Calculated properties

At the HSE06+D3(BJ) level, Zr2HfSe3Te3 (P3m1) (under 4.5 GPa) shows an average DOS within approximately ±0.2 eV of the Fermi level of 0.203 states/eV per atom.
According to GAM, Sc2Mg3O6 (R3m) has a harmonic mean of the directional hole effective masses of 1.408 m_0.
According to rVV10, Mo3WS8 (P-6m2) has a harmonic mean of the directional hole effective masses of 0.789 m_0, an arithmetic mean of the Voigt and Reuss shear moduli of 36.53 GPa, a polycrystalline Young's modulus (Hill) of 90.60 GPa, an elastic stiffness c11 of 211.2 GPa and an elastic stiffness c12 of 54.56 GPa.
According to DFT (PBEsol), Na2PdPtP2S8 (Fmmm) has a bulk modulus K of 23 GPa.
At the r2SCAN+rVV10 level, Rh3CoSe8 (R-3m) shows a mean atomic volume of 20.1 Å³ per atom.
At the hybrid DFT (HSE06) level, Zn3Pt2La (P6/mmm) shows an average DOS within approximately ±0.2 eV of the Fermi level of 0.413 states/eV per atom.
According to PET-OMat-S (machine-learned potential), NaSbSe2 (R-3m) (-1.5% biaxial strain in the (11-20) plane) (remark: without LO-TO splitting) has a highest-frequency Γ mode without LO–TO splitting of 184 cm-1.
At the MACE-MPA-0 (machine-learned potential) level, In6N2PAs3 (P3m1) shows a mean atomic volume of 24.3 Å³ per atom.
According to DFT (PBEsol), NbAlPb2O6 (Fm-3m) (+2.4% shear, axes [001] and [110]) has a wavenumber of the lowest-lying optical phonon at the Brillouin zone centre (negative if imaginary) of -35.95 cm-1, a direction-averaged optical dielectric constant of 6.875 and a direction-averaged n(0) of 2.622.
At the DFT (r2SCAN) level, AlMg2Y3 (P4/mmm) (keeping the Y3Ag2Al lattice) shows a nearest-neighbor distance averaged over all atoms of 3.118 Å and an average nearest-neighbor distance at the 8-coordinate Mg site of 3.168 Å.
According to hybrid DFT (HSE06), Rb3YI6 (R-3) has a computed bandgap energy of 4.64 eV.
At the DFT (PBEsol) level, Ga2MnCr3 (P4mm) shows a ΔEf of -0.09 eV per atom.
According to optB88-vdW, AgTaPt2 (Pmm2) (remark: doubtful: it includes the strain energy of another functional's geometry) has a ΔEf of -0.32 eV per atom.
According to r2SCAN+rVV10, SnMnSr2O6 (I4/m) (under biaxial strain of +2.4% in the (001) plane, other dimensions fixed) has a largest local spin magnetic moment μ_spin of 2.653 Bohr magnetons, a strain energy of 16.72 meV/atom and a mean in-plane stress σ∥ (positive = tensile) of 8.790 GPa.
At the DFT (PBEsol) level, BaSrMg4Cu4 (Cmmm) shows an average DOS within approximately ±0.4 eV of the Fermi level of 0.557 states/eV per atom, an arithmetic mean of the Voigt and Reuss shear moduli of 17.19 GPa, a polycrystalline Young's modulus (Hill) of 45.61 GPa, a highest Gamma-point phonon wavenumber of the calculated cell of 259.1 cm-1, a BaMg2Cu2–SrMg2Cu2 mixing energy (I4/mmm endmembers as reference) of 2.310 meV/atom and a VRH Poisson's ratio of 0.327.
According to HISS, Pd7Ti (Fm-3m) has a bulk modulus K of 187 GPa.
At the DFT (PBEsol) level, InNbTi2 (P4/mmm) shows an intrinsic resistivity at 300 K of 35.3 uOhm cm.
According to DFT (PBEsol), Hg3BeS4 (I-42m) (under biaxial strain of +1% in the (001) plane, other dimensions fixed) (remark: doubtful: two programs disagree under PBEsol) has a strain energy of 1.959 meV/atom.
At the PET-OMAD-S (machine-learned potential) level, Ag2SrGeSi (Fmm2) shows a mean atomic volume of 20.1 Å³ per atom.
At the DFT (PBEsol) level, SnCd4GeO8 (C2/m) (+1% (010) biaxial strain) shows a wavenumber of the lowest-lying optical phonon at the Brillouin zone centre (negative if imaginary) of 56.55 cm-1.
At the rVV10 level, TaFeSe3 (P21/m) (remark: not the ground state) shows a mean atomic volume of 21.5 Å³ per atom.
According to DFT (r2SCAN), RhNaKRbH6 (P3m1) has a density ρ of 2.484 g cm⁻³, a nearest-neighbor distance averaged over all atoms of 1.961 Å, a unit cell dimension a of 5.944 Å, a unit-cell edge length c of 5.604 Å, a mean separation ⟨d⟩ between potassium and its 9 closest neighbors of 2.899 Å and a mean separation ⟨d⟩ between rubidium and its 9 closest neighbors of 2.962 Å.
According to EAM (force field), AuAg2Zr (I4/mmm) (remark: doubtful: it relaxed to a cell whose proportions differ from the given one's by over 8%) has an elastic stiffness c11 of 129.6 GPa, an elastic stiffness c12 of 134.8 GPa, an elastic stiffness c13 of 101.0 GPa, an elastic stiffness c33 of 139.3 GPa and an elastic stiffness c44 of 37.97 GPa.
According to DFT-LDA, Cu8Co (I4/mmm) has a net magnetization of 0.10 μ_B/atom.